| Compound | Space group | Theory | Calculated band gap [eV] |
|---|---|---|---|
| K₂Al₂SeS₃ | P1, No. 1 | HSE06 | 4.28 |
| Mg₅Pd₆Sn | P2/m, No. 10 | HSE06 | 0.00 |